calcium sulfide (CaS₃) (Aea2), (001) in-plane biaxial strain of -1.5%
functional: PBE0
calculated energy gap: 2.62 eV

cadmium mercury zinc telluride (Cd₂HgZn₂Te₅) (R3m)
functional: Stillinger-Weber (force field)
Voigt–Reuss–Hill shear modulus: 18.90 GPa
VRH Young's modulus: 50.04 GPa
elastic modulus C11: 79.20 GPa
elastic modulus C12: 36.50 GPa
elastic modulus C13: 30.85 GPa
elastic modulus C33: 71.96 GPa

potassium lanthanum oxide (KLaO₂) (P6₃/mmc)
functional: DFT-PBEsol
elastic modulus C33: 100.7 GPa
elastic modulus C44: 16.91 GPa
ν (Hill average): 0.297
aggregate compressional wave velocity VP: 4.877 km s⁻¹
polycrystalline transverse sound velocity: 2.621 km s⁻¹
Debye temperature from elastic constants: 330.9 K

AuBiOSe (P4/nmm)
functional: DFT (LDA)
remark: without LO-TO splitting
highest Γ-point phonon frequency: 421 cm^-1

MgHgS2 (Cm)
functional: DFT-PBEsol
bulk modulus B: 56 GPa

calcium zinc germanide (CaZn₃Ge) (P4mm)
functional: DFT-PBEsol
cell volume per atom: 18.2 Å³ per atom

K₂TeBr₄I₂ (I4/m), (001) in-plane biaxial strain of +1.5%
functional: DFT-r2SCAN
calculated energy gap: 1.99 eV

NbWSSe₃ (P3m1), (0001) in-plane biaxial strain of +0.8%
functional: r2SCAN+D3(BJ)
unit-cell parameter a: 3.374 Å
c-axis length: 12.71 Å
mass per unit volume: 7.229 g/cm3
mean nearest-neighbor separation: 2.525 Å
shortest Nb–neighbor distance in the first coordination shell: 2.464 Å
maximum distance from Nb to its first-shell neighbors: 2.595 Å

Ag₂CdSnSe₃S (Pm)
functional: DFT-HSE06
remark: doubtful: this method may have relaxed the cell to another structure than the given one
E_mix (ref. Ag₂CdSnS₄ and Ag₂CdSnSe₄, both Pm): 21.16 meV/atom

Ti₂CoAl₃ intermetallic (R-3m)
functional: DFT-r2SCAN
remark: without LO-TO splitting
highest Γ-point phonon frequency: 550 cm^-1

strontium iridium rhodium oxide (SrIrRhO₆) (P312)
functional: MACE-MPA-0 (machine-learned potential)
elastic modulus C44: 24.65 GPa
ν (Hill average): 0.332
aggregate compressional wave velocity VP: 4.453 km s⁻¹
polycrystalline transverse sound velocity: 2.235 km s⁻¹
Debye temperature from elastic constants: 305.7 K

WMo2Co2 (I4mm)
functional: DFT-PBEsol
DOS within ~0.4 eV of EF: 1.043 states/eV per atom
spin polarization around the Fermi energy: -30.38 %
maximum local spin moment: 0.839 μB